DFT results

A W dopant on a Ta site (W_{Ta}) in Mg₂TaN₃ (C2/m, no. 12) was studied in DD-RSH-CAM (remark: further charges may be stable), where its (+1/0) level relative to the valence band maximum equals 1.73 eV, its (+1/0) level's depth below the conduction band minimum equals 0.67 eV, its (0/-1) level relative to the valence band maximum equals 2.20 eV and its (0/-1) level's depth below the conduction band minimum equals 0.20 eV.
Within DFT-HSE06, the Cl–Ge complex (Cl_{O}–Ge_{Ga}) in monoclinic Ga₂O₃ is found to have a binding energy Eb for Cl_{O}⁺¹ + Ge_{Ga}⁺¹ → (Cl_{O}-Ge_{Ga})⁺² (energy released on pairing) of -0.83 eV and a binding energy Eb for Cl_{O}⁺¹ + Ge_{Ga}⁺¹ + 2 e⁻ → (Cl_{O}-Ge_{Ga})⁰ (energy released on pairing) of -0.13 eV.
Within r2SCAN+rVV10, ZrTe5 (Cmcm) is found to have a nearest-neighbour spacing d(Te–Te) of 2.75 angstrom and a shortest Zr–Te distance of 2.96 angstrom.
Hole self-trapping in ferroelectric SrBi₂Ta₂O₉ was studied in DFT-r2SCAN, where its polaron binding energy equals 0.62 eV, its Et − Ev equals 1.78 eV and its lattice distortion energy equals 1.16 eV.
Within DFT-HSE06, a native O interstitial (Oᵢ) in RbMoO₃(IO₃) (Pna2₁, no. 33) is found to have a (+2/+1) level relative to the valence band maximum of 1.59 eV, a (+2/+1) level's depth below the conduction band minimum of 2.17 eV, a (+1/0) level relative to the valence band maximum of 1.79 eV, a (+1/0) level's depth below the conduction band minimum of 1.96 eV, a (0/-2) level relative to the valence band maximum of 2.39 eV and a (0/-2) level's depth below the conduction band minimum of 1.37 eV.
A Ti vacancy (V_{Ti}) in SrMg₃TiN₄ (I4₁/a, no. 88) was studied in r2SCAN with HSE06 band edges, where its unpaired-spin count for q = -2 equals 2, its unpaired-spin count for q = -3 equals 1 and its unpaired-spin count for q = -4 equals 0.00.
A neutral In vacancy (V_{In}) in monoclinic InNbO₄ (In-rich regime) was studied in DFT-r2SCAN, where its energy of formation with atoms fixed at their unrelaxed positions equals 11.32 eV and its change in net magnetic moment equals 1 μB.
A Li dopant on a Mg site (Li_{Mg}) in T2-MgAl₂C₂ (defect formation energy minimized over growth conditions) was studied in r2SCAN with HSE06 band edges, where its defect formation energy E^f for a mid-gap Fermi level equals 0.29 eV.